We ran mBEEF on Ti₆N₆TeS₂ (P-31m, trigonal) and found that its formation energy is -1.3 eV per atom.
We ran DD-r2SCANH on carbon dioxide (Pbcn, orthorhombic) (under 8 GPa pressure) and found that its calculated smallest direct gap is 11.57 eV.
We ran HSE03 on Mn3PbGe2 (P6/mmm) and found that its net magnetic moment is 1.5 μB per atom.
When MnIrCoAl (P4/nmm) is calculated with PBEsol (remark: without LO-TO splitting), the highest zone-center phonon frequency is 364 cm⁻¹.
When NbW₂Mo₄ (C2/m, monoclinic) is calculated with PET-MAD-S 1.6 (machine-learned potential), the bulk modulus is 188 GPa.
When Sc₄IrAu₂Zn (R-3m, rhombohedral) is calculated with PET-OMAD-S (machine-learned potential), the volume is 18 Å³ per atom.
When C₅H₄N₂O₃Se₂ (P-1, triclinic) (under 6 GPa pressure) is calculated with r2SCAN+D3(BJ) (remark: doubtful: the cell isn't fully relaxed), the volume is 10 Å³ per atom.
When Ru₃AlCo₃ (R3m, rhombohedral) (-3.6% uniaxial deformation along [0001]) is calculated with PBEsol (remark: not the ground state), the volume is 12 Å³ per atom.
When Ce₃Co₂Zn₂ (C2/m, monoclinic) is calculated with PBEsol, the formation energy is -0.2 eV per atom.
When Rb₂TiH₅ (P4/mmm, tetragonal) is calculated with SevenNet-l3i5 (machine-learned potential), the volume is 21 Å³ per atom.
When Mn2Ga3 (P-3m1) (-1.2% biaxial strain in the (0001) plane) is calculated with LDA, the density of states within about 0.2 eV of the Fermi level is 0.555 states/eV per atom, the spin polarisation near the Fermi level is 25.33 %, the largest spin moment on one atom is 1.344 μB, the magnetocrystalline anisotropy (positive for an easy axis) is 0.012 meV/atom, the magnetocrystalline anisotropy per volume (positive for an easy axis) is 0.146 MJ/m³ and the orbital moment of the most magnetic element is 0.030 μB.
We ran SevenNet-l3i5+D3(BJ) (machine-learned potential) on Au₂Bi₂O₂SSe (P4mm, tetragonal) and found that its formation energy is -0.5 eV per atom.
We ran PBEsol on Fe₄NiGa₂ (R-3m, rhombohedral) ((0001)-plane biaxial strain: -0.75%) and found that its net magnetic moment is 1.2 μB per atom.
When VMoPt₄ (Pmmm, orthorhombic) is calculated with r2SCAN, the formation energy is -0.5 eV per atom.
We ran bond-order (force field) on cadmium telluride (P4₂/mnm, tetragonal) (under +2.25% shear between [001] and [110]) and found that its energy relative to the unstrained cell is 0.661 meV/atom and its shear stress is 0.258 GPa.
We ran PBEsol on 2H delafossite cuprous chromite ((0001)-plane biaxial strain: -1.5%) and found that its calculated band gap is 0.9 eV. Measurements on unstrained CuCrO2 (R-3m) find a band gap of 3.2 eV.